Calculated properties

compound & system & functional & remark & segregation energy to the free surface, referenced to a substitutional solute in bulk Al, without solute migration to another surface site after cleavage (negative favours segregation) [eV] \\
\hline
bismuth at the Σ9 (221)[1$\bar{1}$0] symmetric tilt grain boundary in fcc aluminum & 1 solute atom per 0.96 nm² & r2SCAN & not checked against measurements & -2.28 \\